First-principles data

ordered In₀.₅Ga₀.₅F₃ in P3̄1c, V(F)× center, 48-atom cell, from the pure elements; PBEsol; ΔEf 4.9 eV
AgNCO in R3m, V(N)× center, 32-atom cell, from the pure elements; r2SCAN (remark: doubtful: the cell's symmetry or starting geometry may have kept it from a lower structure); ΔEf 2.0 eV
Ga5As3Sb2 in I-4m2, neutral Sb vacancy, 30-atom cell, from the pure elements; LDA; ΔEf 2.8 eV
ScZr3Zn8 in P3m1, neutral Sc-on-Zr antisite (next to 12 Zn and 4 Zr), 36-atom cell, from the pure elements; SG4 (remark: doubtful: it includes the strain energy of another functional's geometry); ΔEf 0.0 eV
Ti₃Ag₃S₈ in R3̄m, V(S)× center (next to 2 Ag and 2 Ti), 28-atom cell, from the pure elements; HSE06 (remark: doubtful: it includes the strain energy of another functional's geometry); ΔEf 0.7 eV
CeNiB4 in I4/mmm, neutral Ni vacancy, 24-atom cell, from the pure elements; HSE06 (remark: doubtful: it includes the strain energy of another functional's geometry); ΔEf 2.4 eV
Si₂C (disilicon carbide) in P2/m, V(C)× center (next to 1 C), 24-atom cell, Si-rich; PBEsol; ΔEf 2.6 eV
Ga₃Al₃P₄As₂ in P4̄m2, V(Al)× center (next to 4 P), 24-atom cell, from the pure elements; AM05 (remark: doubtful: it includes the strain energy of another functional's geometry); ΔEf 4.7 eV
BaPdCuSb₂ in P4/nmm, Cu(Sb)× center (5-fold site), 30-atom cell, from the pure elements; HSE06 (remark: doubtful: it includes the strain energy of another functional's geometry); ΔEf 2.1 eV
In₃Ga₄P₇ in R3m, P(Ga)× center (site 1 of 4), 42-atom cell, from the pure elements; r2SCAN; ΔEf 3.0 eV
Sr₈BiSb₅ in I4̄, Oᵢ× center, 28-atom cell, from the pure elements; PBEsol (remark: doubtful: a reported test of magnetic order or of stability may not show what is said of it); ΔEf -2.8 eV
GeO₂ (germanium dioxide) in Ima2, V(O)× center (site 2 of 3), 36-atom cell, Ge-rich; LDA (remark: doubtful: it includes the strain energy of another functional's geometry); ΔEf 0.8 eV
La₄GeAsS₂ in P2/m, V(S)× center (site 2 of 2), 32-atom cell, from the pure elements; PBEsol; ΔEf 4.8 eV
GeTiTe₃, Te(Ti)× center in a sheet, 30-atom cell, from the pure elements; HSE06 (remark: doubtful: it includes the strain energy of another functional's geometry); ΔEf 0.3 eV
Ir2Ga in P2/m, neutral H interstitial, 24-atom cell, Ga-rich; MACE-MPA-0 (machine-learned potential); ΔEf 0.5 eV
Cd₄Zn₃S₆Se in R3m, Cdᵢ× center, 42-atom cell, from the pure elements; r2SCAN+D4 (remark: doubtful: it includes the strain energy of another functional's geometry); ΔEf 2.2 eV